Computed values

MgSnAsP in I2$_{1}$2$_{1}$2$_{1}$ by LDA -> conduction-band effective mass 0.09 m_e
Mg$_{2}$AgAlTe$_{4}$ in I$\bar{4}$2m by MVS -> conduction-band effective mass 0.39 m_e
Na$_{2}$In$_{2}$S$_{3}$Te in C2 by r²SCAN -> conduction-band effective mass 0.28 m_e
Cs$_{2}$BaSrCl$_{6}$ in P4/m by r²SCAN -> conduction-band effective mass 0.44 m_e
Li3AgIn2Cl6 in C2 by WC -> conduction-band effective mass 0.57 m_e
AuPSe4 in P-1 by optB88-vdW -> conduction-band effective mass 0.60 m_e
Cs$_{2}$CaI$_{4}$ in I4/mmm by PBEsol+SOC -> conduction-band effective mass 0.61 m_e
lithium metatitanate in Cmmm by SCAN+rVV10 -> conduction-band effective mass 0.93 m_e
NaLaOsH6 in F-43m by HLE16 (remark: doubtful) -> conduction-band effective mass 7.56 m_e
SrPdBr$_{6}$ in R$\bar{3}$ by N12 -> conduction-band effective mass 1.83 m_e
RbScTe$_{2}$ in R$\bar{3}$m by r²SCAN -> conduction-band effective mass 0.66 m_e
CdZn2Te3 in C2221 by r²SCAN -> conduction-band effective mass 0.10 m_e
LiAgIn2Se2S2 in C2 by HLE17 -> conduction-band effective mass 0.27 m_e
Cu$_{2}$HgSiSe$_{4}$ in I$\bar{4}$2m by HISS -> conduction-band effective mass 0.14 m_e
BeAg2TiSe4 in I-42m by PBEsol+U -> conduction-band effective mass 2.99 m_e
NaGeAs in P6$_{3}$mc by r²SCAN -> conduction-band effective mass 0.25 m_e
LiH$_{3}$SO in C2/m by r²SCAN+D3(BJ) -> conduction-band effective mass 0.51 m_e
GaAlB2As2P2 in Pm by HLE17 -> conduction-band effective mass 0.21 m_e
Na2HgSiS4 in I-42m by LDA -> conduction-band effective mass 0.24 m_e
RbBeCl$_{3}$ in Cmc2$_{1}$ by TASK -> conduction-band effective mass 0.50 m_e
RbMgTlF$_{4}$ in I4mm by PBEsol -> conduction-band effective mass 0.63 m_e
TiAs2O6Cl2 in P-3 by LDA -> conduction-band effective mass 2.24 m_e
Zr$_{2}$SnS$_{2}$Se$_{4}$ in P3m1 by HSE06+D3(BJ) -> conduction-band effective mass 0.42 m_e
K$_{6}$Au$_{2}$Se$_{3}$S in R3 by r²SCAN+D3(BJ)-ATM -> conduction-band effective mass 0.44 m_e